DFT results

PBE0-D3(BJ)//ωB97X-D3(BJ) run on post-reactive complex in the gas-phase reaction of Ni(CH2CHCH2)2 with CH3OH to give Ni(CH2CHCH2)(CH3O) and CH3CHCH2, singlet (remark: not checked against measurements) finished: 298 K enthalpy referenced to the isolated reactants = -7.5 kJ mol⁻¹